Simulation summary

r2SCAN with half a core hole gives an O atom (of a hydroxyl; neighbours Ga at 1.92 Å (which has 4 O), Ga at 1.98 Å (4 O); H at 0.977 Å; 0.98 Å from the defect) at interstitial H (charge +1; as a hydroxyl; nearest metals Ga at 2.4 Å, Ga at 2.5 Å, Ga at 2.5 Å, Ga at 2.6 Å and In at 3.2 Å) in amorphous In-Ga oxide (In:Ga = 1:1) (1 eV broadening, energy scale calibrated to ZnO's measured peak) (remark: such values missed their lab check; a learned potential made the glass) a photon energy at which the O K-edge absorption cross section first reaches 0.25 Mb of 534.32 eV, an O K-edge absorption centroid position in the 528–548 eV window of 540.26 eV and an energy of the sole O K-edge XANES peak of 540.1 eV.
r2SCAN with half a core hole gives an O atom (neighbours Ga at 1.84 Å (which has 4 O), Zn at 2.02 Å (4 O), In at 2.04 Å (5 O)) in amorphous In-Ga-Zn-O (In:Ga:Zn = 2:3:1) (defect-free quenched configuration #1, spectral broadening 1 eV, measured ZnO peak used as the energy calibration standard) (remark: such values missed their lab check; a learned potential made the glass) a photon energy at which the O K-edge absorption cross section first reaches 0.25 Mb of 531.63 eV, an O K-edge absorption centroid position in the 528–548 eV window of 539.21 eV, an O K-edge XAS peak position (1st of 3 peaks) of 535.0 eV, a hν at the 2nd of 3 O K-edge absorption maxima of 539.5 eV and an O K-edge absorption peak energy (3rd of 3 peaks) of 543.9 eV.
LAK with a full core hole on r2SCAN geometries predicts that an O atom (of a hydroxyl; neighbours Ga at 1.97 Å (which has 5 O), In at 2.13 Å (4 O), In at 2.60 Å (6 O); H at 0.988 Å; 0.99 Å from the defect) at interstitial H (charge +1; as a hydroxyl; nearest metals Ga at 2.5 Å, In at 2.6 Å, In at 2.9 Å, In at 3.0 Å and In at 3.1 Å) in amorphous In-Ga-O with In:Ga = 3:1 (1 eV broadening applied, energy calibrant: measured ZnO peak) (remark: such values missed their lab check; a learned potential made the glass) has a photon energy at which the O K-edge absorption cross section first reaches 0.25 Mb of 533.50 eV, an O K-edge absorption centroid position in the 528–548 eV window of 539.36 eV, an O K-edge XAS peak position (1st of 3 peaks) of 535.6 eV, a hν at the 2nd of 3 O K-edge absorption maxima of 537.9 eV and an O K-edge absorption peak energy (3rd of 3 peaks) of 542.2 eV.
r2SCAN with half a core hole gives an O atom (neighbours Zn at 1.93 Å (which has 4 O), In at 2.06 Å (5 O), In at 2.19 Å (6 O), In at 2.52 Å (5 O)) in amorphous In-Zn-O with In:Zn = 1:1 (defect-free, quenched sample 6, rearranged to a lower-energy structure, broadened by 1 eV, energy axis aligned to the experimental ZnO peak) (remark: such values missed their lab check; a learned potential made the glass) a photon energy at which the O K-edge absorption cross section first reaches 0.25 Mb of 530.85 eV, an O K-edge absorption centroid position in the 528–548 eV window of 538.31 eV, an O K-edge XAS peak position (1st of 3 peaks) of 532.6 eV, a hν at the 2nd of 3 O K-edge absorption maxima of 538.6 eV and an O K-edge absorption peak energy (3rd of 3 peaks) of 544.4 eV.